Simulation summary

| crystal | case | theory | remark | no. of mobile electrons per dopant atom |
|---|---|---|---|---|
| P63mc 4H-SiC with 1.56% substitution of C by N (7.6×10²⁰ cm⁻³) | periodic array of neutral dopants, site beside 4 Si (quasi-cubic), at the undoped r2SCAN lattice, site symmetry 3m, no spin-orbit coupling | TASK on r²SCAN geometries | not checked against measurements; another form is close in energy, and other methods may prefer it | 1 |
| 3C-SiC (F-43m) with Sb on 1.56% of the C sites (7.6×10²⁰ cm⁻³) | periodic array of neutral dopants, at the undoped r2SCAN lattice, no spin-orbit coupling | r²SCAN | not checked against measurements | 1 |
| InGaZnO4 in the R3m structure with 11.1% Ti occupancy of the Ga positions (dopant density 1.4×10²¹ cm⁻³) | crystal with Ga and Zn in separate layers, periodic array of neutral dopants, at the undoped r2SCAN lattice, no spin-orbit coupling | r²SCAN | not checked against measurements; one dopant per cell can't show mixed charge states | 1 |
| Se-doped GaN (P63mc, 2.08% of N sites substituted, 9.2×10²⁰ cm⁻³) | periodic array of neutral dopants, at the undoped r2SCAN lattice, no spin-orbit coupling | r²SCAN | not checked against measurements | 1 |
| Mo-doped ZnO (P63mc, 2.08% of Zn sites substituted, 8.8×10²⁰ cm⁻³) | periodic array of neutral dopants, at the undoped r2SCAN lattice, no spin-orbit coupling | r²SCAN | not checked against measurements; one dopant per cell can't show mixed charge states | 2 |
| P-4m2 Si3Ge with 0.694% of the Si atoms replaced by P (2.5×10²⁰ cm⁻³) | ordered alloy, periodic array of neutral dopants, site beside 4 Si, at the undoped r2SCAN lattice, site symmetry -42m, no spin-orbit coupling | TASK on r²SCAN geometries | not checked against measurements; another form is close in energy, and other methods may prefer it | 1 |
| cubic In2O3 (space group Ia-3) in which W replaces 3.12% of the In atoms (9.5×10²⁰ cm⁻³) | periodic array of neutral dopants, site beside 6 O, at the undoped r2SCAN lattice, site symmetry 2, no spin-orbit coupling | r²SCAN | not checked against measurements; another form is close in energy, and other methods may prefer it; one dopant per cell can't show mixed charge states | 1 |
| heavily antimony-doped germanium (Fd-3m, 3.12% of sites substituted, 1.4×10²¹ cm⁻³) | periodic array of neutral dopants, at the undoped r2SCAN lattice, no spin-orbit coupling, conduction band edge taken at L | LAK on r²SCAN geometries | not checked against measurements | 1 |
| 4H-SiC (P63mc) with P on 2.78% of the Si sites (1.3×10²¹ cm⁻³) | periodic array of neutral dopants, site beside 4 C (quasi-cubic), at the undoped r2SCAN lattice, site symmetry 3m, no spin-orbit coupling | r²SCAN | not checked against measurements; another form is close in energy, and other methods may prefer it | 1 |
| 3C-SiC (F-43m) with P on 3.12% of the Si sites (1.5×10²¹ cm⁻³) | periodic array of neutral dopants, at the undoped r2SCAN lattice, no spin-orbit coupling | TASK on r²SCAN geometries | not checked against measurements | 1 |
| Si3Ge (space group P-4m2) with 12.5% of the Ge atoms replaced by Te (1.5×10²¹ cm⁻³) | ordered alloy, periodic array of neutral dopants, at the undoped r2SCAN lattice, no spin-orbit coupling | r²SCAN | not checked against measurements | 2 |
| Sb-doped 4H-SiC (P6₃mc, 1.3×10²¹ cm⁻³, 2.78% of Si sites substituted) | periodic array of neutral dopants, site beside 4 C (quasi-cubic), at the undoped r2SCAN lattice, site symmetry 3m, no spin-orbit coupling | LAK on r²SCAN geometries | not checked against measurements; another form is close in energy, and other methods may prefer it | 1 |